Task: estimate the HSE06 ΔSCF result for an O atom (bonded to 1 W at 1.82 Å, 1 Ga at 1.94 Å and 1 In at 2.40 Å; bonded to the added W; 2.5 Å into the amorphous InGaZnO4 from the interface) at W on Ga's site with added F (charge +2; at the interface) in a stack of amorphous Al2O3 on amorphous InGaZnO4 (remark: atoms' shifts narrowly missed their lab check; one small model of the interface; includes a wider rearrangement of the stack; atoms move off their sites).
Answer: ΔEB(O 1s) referenced to the average line position inside the a-InGaZnO4 layer without the defect 1.94 eV